crystal & system & theory & remark & shortest Bi-Bi distance in the cluster [Å] & shortest distance to a surface N atom [Å] & net Bader charge of the cluster [e] & m$_s$ of the cluster (Hirshfeld, net) [μ_B] & binding energy of the cluster to the surface, relative to the free cluster in the same frozen geometry (positive if bound) [eV] \\
\hline
Bi_6/ZrN(100) (clean surface) & most stable three-dimensional or standing geometry & r2SCAN+rVV10 & the program warned about an electronic state & 2.96 & 2.83 & -2.11 & 0.0 & 8.14 \\